Calculated properties

An ordered alloy with Nb on 1 of 16 W sites in W (tungsten) (Im-3m) (neutral W15Nb cell of symmetry Pm-3m) was studied in r2SCAN (remark: good to about 1 Å³), where its volume change per Nb atom relative to the pure host equals 1.7 Å3.